compound  theory  remark  computed VBM-to-CBM gap of the slab [eV]
amorphous SiO2/largely crystalline HfO2 with an oxide layer of 50% Nd and 50% U, at 3.6×10¹⁴ cations/cm²  r²SCAN with HSE06's opening  a learned potential made the glass; this method failed its lab check; 4f levels left out  2.939